DFT results

Q: What does HISS give for PbCdBr2I2 (space group C2/m) (under +2.25% shear between [010] and [001])?
A: The computed smallest direct gap is 4.009 eV.

Q: What does HSE06 hybrid DFT give for NaGaO2 (space group I-42d) (-2% (100) biaxial strain)?
A: The computed smallest direct gap is 4.566 eV.